Simulation summary

amorphous ternary oxide containing gallium and zinc in a mole ratio of 1 to 5, O atom (neighbours Ga at 1.89 Å (which has 4 O), Zn at 1.96 Å (4 O), Zn at 2.08 Å (5 O), Zn at 2.23 Å (4 O)), defect-free, quenched sample 3, 1 eV broadening, energy scale calibrated to ZnO's measured peak
functional: r2SCAN with a full core hole
remark: such values missed their lab check; a learned potential made the glass
oxygen K-edge XAS onset (0.25 Mb cross-section threshold): 532.43 eV
O K-edge XAS intensity-weighted average energy (IWAE, 528–548 eV): 538.36 eV
O K-edge XANES peak energy (peak 1 of 2): 534.7 eV
hν at the 2nd of 2 O K-edge absorption maxima: 545.2 eV